Simulation summary

rev-vdW-DF2//r2SCAN+rVV10 predicts that tetrakis(tert-butoxo)hafnium adsorbed on a full inhibitor layer of (dimethylamino)trimethylsilane (bound by SiMe3(NMe2) → SiC5H14N* + ½ H2; 2.0 per nm²) on bare W(110) slab (surface cell area 1.48 nm²) (remark: not checked against measurements) has an adsorption energy for molecular (undissociated) adsorption, negative if favourable of -0.64 eV.

rev-vdW-DF2//r2SCAN+rVV10 gives bis(ethylcyclopentadienyl)ruthenium adsorbed on a full inhibitor layer of aniline (bound by aniline → C6H6N* + ½ H2; 5.4 per nm²), less one molecule per cell, on bare Cu(111) (1.48 nm² cell) (remark: not checked against measurements) an adsorption energy for molecular (undissociated) adsorption, negative if favourable of -0.62 eV.

rev-vdW-DF2//r2SCAN+rVV10 gives (cyclopentadienyl)tris(dimethylamido)hafnium adsorbed on a full inhibitor layer of ethanethiol (bound by EtSH → C2H5S* + ½ H2; 6.3 per nm²), less one molecule per cell, on bare Ru(0001) slab (surface cell area 1.57 nm²) (remark: not checked against measurements) an adsorption energy for molecular (undissociated) adsorption, negative if favourable of -0.59 eV.

rev-vdW-DF2//r2SCAN+rVV10 gives bis(cyclopentadienyl)dihydridomolybdenum adsorbed on amorphous Si3N4 surface with 4.3 NH2 nm⁻² and 4.3 NH nm⁻² (surface cell area 1.16 nm²) (remark: not checked against measurements; one patch of a glass that a learned potential made; the slab has a lower form) an adsorption energy for molecular (undissociated) adsorption, negative if favourable of -0.76 eV.